DFT results

At the r2SCAN meta-GGA level, Ga2PdHf2 (space group P4/mbm) shows an imaginary dielectric function ε2 (interband only) at 3 eV of 14 and an imaginary dielectric function ε2 (interband only) at 5 eV of 8.7.